r2SCAN gives ScVSi (No. 129) a V/N of 17 Å3/atom.

r2SCAN gives Mn4Cu3As4 (Pm) a V/N of 16 Å3/atom.

r²SCAN+rVV10 predicts that PbZn₄Sn₃O₁₂ (No. 1) has a V/N of 11 Å3/atom.

PBE0 gives cesium hydroxide (CsOH) (No. 62) a V/N of 21 Å3/atom.

r2SCAN predicts that Rb₂PdCd₆ (No. 12) has a V/N of 35 Å3/atom.

r2SCAN gives Zr₂Ir₃Ga (No. 194) a V/N of 17 Å3/atom.

r²SCAN+rVV10 gives KCuZrSe3 (Cmcm) a V/N of 24 Å3/atom.

r2SCAN predicts that NaNi₂MnO₆ (No. 5) has a V/N of 12 Å3/atom.